At the PET-OMat-S (machine-learned potential) level, Co6Si4Ti (P-6m2) shows a lowest Γ-point phonon frequency excluding acoustic modes (imaginary reported as negative) of 102.0 1/cm.

At the SevenNet-0 (machine-learned potential) level, BaCa2Ga4 (Immm) shows a lowest Γ-point phonon frequency excluding acoustic modes (imaginary reported as negative) of 49.13 1/cm.